Computed values

| Crystal | Case | Method | Remark | C_Q(⁷¹Ga) [MHz] |
|---|---|---|---|---|
| InGaZnO4 (amorphous, quench rate = 270 K/ps) | Ga atom (bonded to 4 O; 3.18 Å from the defect) at interstitial H (charge -1; as a hydroxyl; nearest metals Zn at 2.1 Å, Ga at 2.3 Å, Ga at 2.5 Å, In at 2.9 Å and In at 3.2 Å) | HSE06 on r2SCAN geometries | such values missed their lab check; a learned potential made the glass; metals trap two of the electrons, and in HSE06 such forms are almost never as stable as charge +1; includes a lasting rearrangement of the glass | 21.2 |